compound & case & functional & Sc-O Wiberg bond order (bond to the leaving group) & intrinsic atomic orbital charge on the central Sc [e] & intrinsic atomic orbital charge on the leaving O [e] \\
\hline
second saddle point on the aqueous H2O2 cleavage path of the Sc-O bond of Sc(OH)F(H2O)-OSc(OH)2(H2O) (cluster model of Sc2O3) with the H2O2 O-O bond unbroken & 3 further explicit waters, etchant at 1 mol/L, a path on which the metal first binds the new group; at this point: H transfer & ωB97M-V/SMD//B3LYP-D4 & 0.51 & 1.39 & -0.84 \\
first intermediate (IM1) of the aqueous ScF2(H2O)-OSc(OH)2(H2O) + H3PO4 reaction (Sc–O cleavage, Sc2O3 cluster model) & 3 further explicit waters, etchant at 1 mol/L, a path on which the metal first binds the new group; at this point: with the bond whole and a new group other than water on the metal & ωB97M-V/SMD//B3LYP-D4 & 0.46 & 1.39 & -0.81 \\